## aqueous conversion of [Ga(C3H6NO3)(H2O)4]²⁺ (octahedral, singlet, ligand bound by 1 amine N and 1 carboxyl O, protonated at alcohol O) to [Ga(C3H7NO3)(OH)(H2O)4]²⁺ (octahedral, singlet, ligand bound by 1 carboxyl O, protonated at alcohol O and amine N), balanced by liquid water; ligand, in any protonation state: L-serinate
ωB97M-V/SMD//B3LYP-D4 with 12 explicit outer waters and a learned potential's vibrations results
remark: not checked against measurements; unsure by about 10 kJ/mol
standard Gibbs energy change (ΔG°, 25 °C): 13.0 kJ/mol

## aqueous conversion of [Mn(C3H4N2)(OH)(H2O)4]⁺ (octahedral, sextet, ligand bound by 1 ring N, protonated at ring N) to [Mn(C3H4N2)(OH)(H2O)3]⁺ (trigonal bipyramidal, sextet, ligand bound by 1 ring N, protonated at ring N), balanced by liquid water; ligand, in any protonation state: pyrazole
PBE0-D3(BJ)/SMD//B3LYP-D4 with no outer waters results
remark: not checked against measurements
standard Gibbs energy change (ΔG°, 25 °C): 0.9 kJ/mol